Calculated properties

[r2SCAN+U shifted to the HSE06 gap] FeTi3Sn2P6O24 [No. 1]: refractive index at long wavelengths = 1.91, electronic permittivity = 3.64, refractive index at 589 nm = 1.95, birefringence at long wavelengths = 0.045, birefringence at 589 nm = 0.018, onset of direct absorption at 1 per μm = 1.65 eV
[r2SCAN+rVV10] InCs4Br6 [No. 128]: electrons per atom (filled shells, Cs 5p) = 6.0, band centre from the valence band top (filled shells, Cs 5p) = -8.78 eV, electrons per atom (filled shells, In 5s) = 1.4, band centre from the valence band top (filled shells, In 5s) = -4.39 eV, electrons per atom (filled shells, In 5p) = 1.3, electrons per atom (filled shells, Br 4p) = 5.6